{"compound": "HgSnS (010) surface", "space_group": "P2_1/m, no. 11", "system": "11.9 Å film", "method": "PBEsol+D3(BJ)", "valence band maximum below the vacuum level [eV]": 4.24}
{"compound": "Ti2NbSn", "space_group": "P4/mmm", "method": "LDA", "DOS near EF (about ±0.4 eV) [states/eV per atom]": 0.905}